Computed values

Calculations on the reaction [C4H7O2]* + HfCp(NMe2)3 → NMe2* + [C4H7O2]Hf(C5H5)(NMe2)2* (HfCp(NMe2)3 = (cyclopentadienyl)tris(dimethylamido)hafnium) at a full inhibitor layer of butanoic acid (bound by nPrCOOH + OH* → C4H7O2* + H2O; 5.0 per nm²) on a-HfO2 slab with 6.7 surface OH per nm² (10 Pa gas pressure, 1.19 nm² cell) with transition-state theory on optB88-vdW//r²SCAN+rVV10 (remark: not checked against measurements; from a constrained structure, not a true saddle; one patch of a glass that a learned potential made; the final products' energy is unknown; with estimated vibrations) yield a log10(net TOF / s⁻¹) at 150 °C, without competing reactions of -45.4, a log10(net TOF / s⁻¹) at 250 °C, without competing reactions of -38.1 and a log10(net TOF / s⁻¹) at 350 °C, without competing reactions of -33.1. Calculations on the reaction RuO4 → RuO3* + O* at a full inhibitor layer of butylphosphonic acid (bound by BuPO3H2 → PC4H10O3* + ½ H2; 5.7 per nm²), less one molecule per cell, on bare Ru(0001) surface (10 Pa gas pressure, 1.57 nm² cell) with transition-state theory on r²SCAN+rVV10 (remark: not checked against measurements; from a constrained structure, not a true saddle; other bonds change too; the adsorbed precursor is ionized, so this holds only at about one per cell; the rate leaves out the wait in a deeper state, so may be far too fast; the reference layer relaxed to a lower form; the top may be a constrained point on the way into the layer; with estimated vibrations) yield a log10(net TOF / s⁻¹) at 150 °C, without competing reactions of 4.3, a log10(net TOF / s⁻¹) at 250 °C, without competing reactions of 4.3 and a log10(net TOF / s⁻¹) at 350 °C, without competing reactions of 4.2. Calculations on the reaction HfCp(NMe2)3 → Hf(C5H5)(NMe2)2* + NMe2* (HfCp(NMe2)3 = (cyclopentadienyl)tris(dimethylamido)hafnium) at a full inhibitor layer of 1-hexyne (bound by BuCCH → C6H9* + ½ H2; 5.4 per nm²), less one molecule per cell, on bare W(110) surface (10 Pa gas pressure, 1.48 nm² cell) with transition-state theory on optB88-vdW//r²SCAN+rVV10 (remark: not checked against measurements; from a constrained structure, not a true saddle; the final products' energy is unknown; with estimated vibrations) yield a log10(net TOF / s⁻¹) at 150 °C, without competing reactions of -69.8, a log10(net TOF / s⁻¹) at 250 °C, without competing reactions of -57.9 and a log10(net TOF / s⁻¹) at 350 °C, without competing reactions of -49.7. Calculations on the reaction Ru(acac)2(CO)2 → Ru(acac)2(CO)* + CO (Ru(acac)2(CO)2 = bis(acetylacetonato)dicarbonylruthenium) on β-Si3N4(0001) with 6.0 × 10¹⁴ cm⁻² OH and 6.0 × 10¹⁴ cm⁻² NH (10 Pa gas pressure, 1.50 nm² cell) with transition-state theory on r²SCAN+rVV10 (remark: this method missed its lab check on sticking probabilities; a lower path may exist; the saddle may be that of another motion; the slab has a lower form; with estimated vibrations) yield a log10(net TOF / s⁻¹) at 150 °C, without competing reactions of -17.9, a log10(net TOF / s⁻¹) at 250 °C, without competing reactions of -15.0, a log10(net TOF / s⁻¹) at 350 °C, without competing reactions of -13.0 and a log10(net TOF / s⁻¹) at 450 °C, without competing reactions of -11.5. With transition-state theory on HSE06-D3(BJ)//r²SCAN+rVV10, we obtain for the reaction AcOH → C2H4O2* (in which the surface's Si-Si bond parts; AcOH = acetic acid) on H-terminated Si(100)-(2×1), one H per surface dimer atom (10 Pa gas pressure, 1.18 nm² cell) (remark: r2SCAN+rVV10 missed its lab check on sticking probabilities; with estimated vibrations) a log10(net TOF / s⁻¹) at 150 °C, without competing reactions of -14.8, a log10(net TOF / s⁻¹) at 250 °C, without competing reactions of -11.9, a log10(net TOF / s⁻¹) at 350 °C, without competing reactions of -10.0 and a log10(net TOF / s⁻¹) at 450 °C, without competing reactions of -9.1. With transition-state theory on r²SCAN+rVV10, we obtain for the reaction toluidine → C7H8N* + H* (by C-H scission, on the surface's metal atoms; toluidine = p-toluidine) on bare TiN(100) surface (10 Pa gas pressure, 1.16 nm² cell) (remark: this method missed its lab check on sticking probabilities; assumes that the H is carried off) a log10(net TOF / s⁻¹) at 150 °C, without competing reactions of -3.5, a log10(net TOF / s⁻¹) at 250 °C, without competing reactions of -0.8, a log10(net TOF / s⁻¹) at 350 °C, without competing reactions of -0.7 and a log10(net TOF / s⁻¹) at 450 °C, without competing reactions of -0.7. Calculations on the reaction MoOCl3* + H2 → MoHOCl2* + HCl on methyl-functionalized amorphous SiO2 representing SiOCH (Si-CH3 density 2.8 nm⁻², OH density 1.4 nm⁻²) after the surface reaction O-H* + MoOCl4 → O-MoOCl3* + HCl (10 Pa gas pressure, 1.45 nm² cell) with transition-state theory on rev-vdW-DF2//r²SCAN+rVV10 (remark: not checked against measurements; one patch of a glass that a learned potential made; the reference surface relaxed to a lower form; the slab may have a lower form) yield a log10(net TOF / s⁻¹) at 150 °C, without competing reactions of -11.3, a log10(net TOF / s⁻¹) at 250 °C, without competing reactions of -8.7, a log10(net TOF / s⁻¹) at 350 °C, without competing reactions of -6.9 and a log10(net TOF / s⁻¹) at 450 °C, without competing reactions of -5.6. Calculations on the reaction MoOCl4 → MoOCl4* (between the inhibitors) at a full inhibitor layer of butanal (bound by butanal → C4H7O* + ½ H2; 5.9 per nm²), less one molecule per cell, on bare Mo(110) (1.54 nm² cell, gas at 10 Pa) with transition-state theory on r²SCAN+rVV10 (remark: not checked against measurements; from a constrained structure, not a true saddle; other bonds change too; the adsorbed precursor is ionized, so this holds only at about one per cell; the product can fall back, so it assumes a further step that takes 1 s; the top may be a constrained point on the way into the layer; with estimated vibrations) yield a log10(net TOF / s⁻¹) at 250 °C, without competing reactions of 4.2, a log10(net TOF / s⁻¹) at 400 °C, without competing reactions of 4.1 and a log10(net TOF / s⁻¹) at 550 °C, without competing reactions of 2.7. Calculations on the reaction iPrOH → OiPr* + H* (by O-H scission; iPrOH = isopropanol) on bare Cu(111) surface (10 Pa gas pressure, 0.88 nm² cell) with transition-state theory on r²SCAN+rVV10 (remark: this method missed its lab check on sticking probabilities; assumes that the H is carried off) yield a log10(net TOF / s⁻¹) at 150 °C, without competing reactions of -1.8, a log10(net TOF / s⁻¹) at 250 °C, without competing reactions of -1.4, a log10(net TOF / s⁻¹) at 350 °C, without competing reactions of -1.0 and a log10(net TOF / s⁻¹) at 450 °C, without competing reactions of -0.7. With transition-state theory on optB88-vdW//r²SCAN+rVV10, we obtain for the reaction O-H* + MoCp2H2 → O-MoH(C5H5)2* + H2 (MoCp2H2 = bis(cyclopentadienyl)dihydridomolybdenum) on a-Al2O3 slab with 7.2 surface OH per nm² (10 Pa gas pressure, 1.11 nm² cell) (remark: r2SCAN+rVV10 missed its lab check on sticking probabilities; one patch of a glass that a learned potential made; the slab has a lower form; with estimated vibrations) a log10(net TOF / s⁻¹) at 150 °C, without competing reactions of -14.6, a log10(net TOF / s⁻¹) at 250 °C, without competing reactions of -11.5, a log10(net TOF / s⁻¹) at 350 °C, without competing reactions of -9.7 and a log10(net TOF / s⁻¹) at 450 °C, without competing reactions of -8.5. Calculations on the reaction O-[C5H13O2Si]* + Hf(NMe2)4 → O-Hf(NMe2)3* + [C5H13O2Si]NMe2 (Hf(NMe2)4 = tetrakis(dimethylamido)hafnium) at a full inhibitor layer of trimethoxy(propyl)silane (bound by Si(nPr)(OMe)3 + H* → SiC5H13O2* + CH4O; 1.6 per nm²) on a-Ta2O5 slab with 4.7 surface OH per nm² (10 Pa gas pressure, 1.27 nm² cell) with transition-state theory on HSE06-D3(BJ)//r²SCAN+rVV10 (remark: not checked against measurements; an unconfirmed saddle; one patch of a glass that a learned potential made; other bonds change too; the separated products may be too high; the slab has a lower form; with estimated vibrations) yield a log10(net TOF / s⁻¹) at 150 °C, without competing reactions of -22.6, a log10(net TOF / s⁻¹) at 250 °C, without competing reactions of -19.6 and a log10(net TOF / s⁻¹) at 350 °C, without competing reactions of -17.5. With transition-state theory on r²SCAN+rVV10, we obtain for the reaction [C5H4N]* + Hf(NMe2)4 → NMe2* + [C5H4N]Hf(NMe2)3* (Hf(NMe2)4 = tetrakis(dimethylamido)hafnium) at a full inhibitor layer of pyridine (bound by pyridine → C5H4N* + H*; 3.8 per nm²) on pristine C54-TiSi2(001) (10 Pa gas pressure, 1.57 nm² cell) (remark: not checked against measurements; from a constrained structure, not a true saddle; the final products' energy is unknown; the slab has a lower form; with estimated vibrations) a log10(net TOF / s⁻¹) at 150 °C, without competing reactions of -40.8, a log10(net TOF / s⁻¹) at 250 °C, without competing reactions of -34.4 and a log10(net TOF / s⁻¹) at 350 °C, without competing reactions of -30.0. Calculations on the reaction MoO2(acac)2 → MoO2(acac)* + acac* (MoO2(acac)2 = bis(acetylacetonato)dioxomolybdenum) on a-WO3 surface (4.1 OH nm⁻²) representing the native oxide of tungsten (10 Pa gas pressure, 1.46 nm² cell) with transition-state theory on r²SCAN+rVV10 (remark: this method missed its lab check on sticking probabilities; from a constrained structure, not a true saddle; one patch of a glass that a learned potential made; with estimated vibrations) yield a log10(net TOF / s⁻¹) at 150 °C, without competing reactions of -9.3, a log10(net TOF / s⁻¹) at 250 °C, without competing reactions of -7.2, a log10(net TOF / s⁻¹) at 350 °C, without competing reactions of -6.8 and a log10(net TOF / s⁻¹) at 450 °C, without competing reactions of -6.5. With transition-state theory on optB88-vdW//r²SCAN+rVV10, we obtain for the reaction [C6H6N]* + HfCl4 → Cl* + [C6H6N]HfCl3 at a full inhibitor layer of aniline (bound by aniline + OH* → C6H6N* + H2O; 2.7 per nm²), less one molecule per cell, on a-TiO2 slab with 4.1 surface OH per nm² (10 Pa gas pressure, 1.46 nm² cell) (remark: not checked against measurements; in the adsorbed product the ligand only bridges to the surface; no saddle was found; one patch of a glass that a learned potential made; the product can fall back, so it assumes a further step that takes 1 s; the products lie above the transition state; with estimated vibrations) a log10(net TOF / s⁻¹) at 150 °C, without competing reactions of -12.5, a log10(net TOF / s⁻¹) at 250 °C, without competing reactions of -8.4 and a log10(net TOF / s⁻¹) at 350 °C, without competing reactions of -3.9. Calculations on the reaction O-H* + HfCl4 → O-HfCl3* + HCl at a full inhibitor layer of aniline (bound by aniline + OH* → C6H6N* + H2O; 2.7 per nm²) on amorphous MoO3 with 4.1 OH per nm² (a model of molybdenum's native oxide) (1.46 nm² cell, gas at 10 Pa) with transition-state theory on r²SCAN+rVV10 (remark: not checked against measurements; a structure isn't fully relaxed; from a constrained structure, not a true saddle; one patch of a glass that a learned potential made; with estimated vibrations) yield a log10(net TOF / s⁻¹) at 150 °C, without competing reactions of 4.2, a log10(net TOF / s⁻¹) at 250 °C, without competing reactions of 4.1 and a log10(net TOF / s⁻¹) at 350 °C, without competing reactions of 4.1. Calculations on the reaction MoCl5 → MoCl5* (between the inhibitors) at a full inhibitor layer of aniline (bound by aniline + OH* → C6H6N* + H2O; 3.6 per nm²) on wurtzite CoO(0001) with 5.7 bridging OH per nm² (a model of cobalt's native oxide) (1.40 nm² cell, gas at 10 Pa) with transition-state theory on r²SCAN+rVV10 (remark: not checked against measurements; from a constrained structure, not a true saddle; its electronic state is in doubt; the adsorbed precursor is ionized, so this holds only at about one per cell; the product can fall back, so it assumes a further step that takes 1 s; the top may be a constrained point on the way into the layer; with estimated vibrations) yield a log10(net TOF / s⁻¹) at 250 °C, without competing reactions of 4.1, a log10(net TOF / s⁻¹) at 400 °C, without competing reactions of 4.1 and a log10(net TOF / s⁻¹) at 550 °C, without competing reactions of 3.1.